Tl2CdSe2 (Pbam) was studied in PET-MAD-S 1.6 (machine-learned potential), where its volume equals 30.4 Å³/atom.

a (110)-oriented Pd8In surface (I4/mmm) (11.8 Å thick film) was studied in PET-OMAD-S (machine-learned potential), where its surface energy equals 1.76 J/m2.